* monoclinic TaPCl (Cm, #8), (001) biaxial strain, ε∥ = +2%, ε⊥ = 0: r2SCAN+D3(BJ) DOS near EF (about ±0.2 eV) 0.243 states/eV per atom, energy relative to the unstrained structure 8.466 meV per atom, mean in-plane normal stress in the tension-positive convention 3.529 GPa
* hexagonal TiNbGaC (P6̄m2, #187): hybrid DFT (HSE06) DOS near EF (about ±0.2 eV) 0.243 states/eV per atom, GH 121.3 GPa, E_Hill 296.6 GPa, elastic constant C11 344.1 GPa, elastic constant C12 108.2 GPa, elastic constant C13 102.3 GPa
* C40 VSi₂, (112̄0) biaxial strain, ε∥ = +1%, ε⊥ = 0: SCAN DOS near EF (about ±0.2 eV) 0.563 states/eV per atom
* hexagonal Sc₆FeSe₂ (P6̄2m, #189): DFT-PBEsol DOS near EF (about ±0.2 eV) 1.055 states/eV per atom
* tetragonal Hf₃Ga₂ (P4/mbm, #127): optB88-vdW DOS near EF (about ±0.2 eV) 1.040 states/eV per atom
* tetragonal Y₂NBi (P4/nmm, #129), applied [100]–[001] shear of +6.75%: DFT-PBEsol DOS near EF (about ±0.2 eV) 0.112 states/eV per atom, energy relative to the unstrained structure 6.774 meV per atom, shear stress component 1.397 GPa
* monoclinic HgInSb (C2/m, #12): TM DOS near EF (about ±0.2 eV) 0.358 states/eV per atom
* tetragonal Zn₄BiSe₂Cl (I4/mmm, #139): PBEsol+D3 DOS near EF (about ±0.2 eV) 0.347 states/eV per atom
* hexagonal VPdGa (P6₃/mmc, #194): DFT-PBEsol (remark: not the ground state; doubtful) DOS near EF (about ±0.2 eV) 1.034 states/eV per atom
* Hf2OsIn (P4/mmm), on the lattice of Hf2FeIn: hybrid DFT (HSE06) DOS near EF (about ±0.2 eV) 0.567 states/eV per atom
* cubic Na₂LiNiH₆ (Fm3̄m, #225), at 6 GPa: DFT-PBEsol DOS near EF (about ±0.2 eV) 0.256 states/eV per atom
* hexagonal Nb₂AlN (P6₃/mmc, #194): r2SCAN+SOC DOS near EF (about ±0.2 eV) 0.264 states/eV per atom
* VRh (P4/mmm), +2% uniaxial strain along [100]: DFT (r2SCAN) DOS near EF (about ±0.2 eV) 1.071 states/eV per atom, average vF 4.370 10⁵ m/s, energy relative to the unstrained structure 5.258 meV per atom, uniaxial tensile stress (negative in compression) 6.270 GPa
* hexagonal Mo₂Cu₃Ni₃ (P6̄m2, #187): DFT (r2SCAN) DOS near EF (about ±0.2 eV) 1.242 states/eV per atom
* rhombohedral TiTa₅Ge₃ (R3, #146), (0001) biaxial strain, ε∥ = +1.6%, ε⊥ = 0: r2SCAN+SOC DOS near EF (about ±0.2 eV) 0.434 states/eV per atom
* tetragonal ordered In₀.₅Ga₀.₅P₀.₂₅Sb₀.₇₅ (P4mm, #99): DFT-PBEsol (remark: doubtful: the cells may differ in a second way, such as a distortion that only some of them made, so their differences needn't come from the stated change) DOS near EF (about ±0.2 eV) 0.525 states/eV per atom
* WSnSeS₃, ultrathin sheet, cell parameters taken from WReSeS₃: DFT (r2SCAN) DOS near EF (about ±0.2 eV) 0.448 states/eV per atom
* orthorhombic Fe₅Al₃ (Cmmm, #65), uniaxial [001] strain of -1.5%: HISS (remark: doubtful: the cells may be in different spin or electronic states, so their differences needn't come from the stated change) DOS near EF (about ±0.2 eV) 0.251 states/eV per atom, spin polarization near the Fermi level -7.08 %, largest single-site spin moment (m_max) 3.031 μ_B
* A7 P (R-3m), -2% biaxial strain in the (0001) plane: HSE06+D3(BJ) DOS near EF (about ±0.2 eV) 0.141 states/eV per atom
* tetragonal NiSi (P4/mmm, #123): DFT (r2SCAN) DOS near EF (about ±0.2 eV) 0.372 states/eV per atom, average vF 4.885 10⁵ m/s, GH 28.27 GPa, E_Hill 81.02 GPa, elastic constant C11 287.6 GPa, elastic constant C12 140.3 GPa; vs experiment: NiSi (Pnma): Young's modulus 132 GPa (average for polycrystalline thin film)
* TiTa3 (Fm-3m): DFT-PBEsol DOS near EF (about ±0.2 eV) 1.707 states/eV per atom, average vF 4.271 10⁵ m/s
* monoclinic K₂LiCuPbO₄ (Cm, #8): DFT (LDA) DOS near EF (about ±0.2 eV) 0.321 states/eV per atom
* cubic BaCuAlH₆ (F4̄3m, #216): DFT (LDA) DOS near EF (about ±0.2 eV) 0.082 states/eV per atom
* orthorhombic BaIr₂Tl₅ (Immm, #71), at 4.5 GPa: vdW-DF2 DOS near EF (about ±0.2 eV) 0.445 states/eV per atom
* Pd6NiIn2 (C2/m): DFT (r2SCAN) DOS near EF (about ±0.2 eV) 0.569 states/eV per atom
* orthorhombic Ti₃NbCN₂ (Imm2, #44): DFT (r2SCAN) DOS near EF (about ±0.2 eV) 0.554 states/eV per atom
* cubic TiNi₂Sb (Fm3̄m, #225): DFT-PBEsol DOS near EF (about ±0.2 eV) 0.554 states/eV per atom, average vF 3.927 10⁵ m/s
* tetragonal YTaGa (P4/nmm, #129): BEEF-vdW DOS near EF (about ±0.2 eV) 0.706 states/eV per atom
* cubic WNiCoCu (F4̄3m, #216): MGGAC (remark: doubtful) DOS near EF (about ±0.2 eV) 0.282 states/eV per atom, largest single-site spin moment (m_max) 1.570 μ_B
* tetragonal WMn₂Zn (P4/mmm, #123): r2SCAN-L DOS near EF (about ±0.2 eV) 0.765 states/eV per atom, average vF 2.412 10⁵ m/s, spin polarization near the Fermi level -9.12 %, largest single-site spin moment (m_max) 2.150 μ_B
* tetragonal BaRu₂SbP (I4mm, #107), cell parameters taken from BaRu₂AsP: hybrid DFT (HSE06) DOS near EF (about ±0.2 eV) 0.272 states/eV per atom, GH 52.43 GPa, E_Hill 135.4 GPa, elastic constant C11 209.1 GPa, elastic constant C12 113.2 GPa, elastic constant C13 84.94 GPa
* tetragonal Ta₅Cu (P4/mmm, #123): r2SCAN+rVV10 DOS near EF (about ±0.2 eV) 1.008 states/eV per atom